DFT results

Sc4Co2Sn5 (P2/m) by r²SCAN → net moment 0.0 μB per atom
Sc8FeAl2 (C2/m) by r²SCAN → net moment 0.0 μB per atom
CeScNi2Ge2 (P-3m1) by r²SCAN → net moment 0.0 μB per atom
U2H2IBr3 (P3m1) by r2SCAN+rVV10 → net moment 0.0 μB per atom
Sc5Ni2Sn (I4/mcm) by r²SCAN → net moment 0.0 μB per atom
Ti3As2 (Pnma) by r²SCAN → net moment 0.0 μB per atom
Zr6ZnGa2 (P-62m) by r²SCAN → net moment 0.0 μB per atom
SrCa2LaCo (P4/mmm) by r²SCAN → net moment 0.1 μB per atom
TlAgUSe3 (Cmcm) by r2SCAN+rVV10 → net moment 0.0 μB per atom
Mn3Pd12Ag (P4/mmm) by r²SCAN → net moment 0.0 μB per atom
YMn2AlO2(BO3)2 (Pc) by r2SCAN+U → net moment 0.0 μB per atom
V2O(BO3) (P21/c) by r2SCAN+U → net moment 0.0 μB per atom
CaLaFeSnO6 (Pc) by r2SCAN+U → net moment 0.0 μB per atom
TiVPd14 (P4/mmm) by r²SCAN → net moment 0.1 μB per atom
La2ScCrSe6 (P21/c) by r²SCAN → net moment 0.3 μB per atom
Ba2MnSe3 (Pnma) by r2SCAN+rVV10 → net moment 0.0 μB per atom